Simulation summary

Within PET-OMat-S (machine-learned potential), Cd₂P₄PbSi [I4̄2m, tetragonal] (remark: without LO-TO splitting) is found to have a top optical phonon of 448 cm-1.